Computed values

2H-ZnS, biaxial ε<sub>∥</sub> = -1.6%, (0001) plane / PBEsol / strain component in the direction normal to (0001) 1.006 %
Ti6CN5 [C2/m], +2% biaxial strain in the (100) plane / MACE-MPA-0 (machine-learned potential) / total energy per atom referenced to zero strain 12.77 meV atom⁻¹ / half-trace of the in-plane stress tensor (compression negative) 10.41 GPa
NaBiCl<sub>4</sub>, sheet / PBEsol / lowest Γ-point phonon frequency excluding acoustic modes (imaginary reported as negative) 41.90 1/cm
MoVN<sub>2</sub> [P4/mmm, No. 123], with the lattice vectors of ZrVN<sub>2</sub> / WC (remark: doubtful) / spin polarization P close to the Fermi level 18.31 % / maximum spin magnetic moment on a single atom 0.993 Bohr magnetons